LaOSe in No. 64 by r2SCAN -> Se 4p electron count per atom (filled states) 4.2, selenium 4p band centre (filled states only, valence band top at zero) -3.34 eV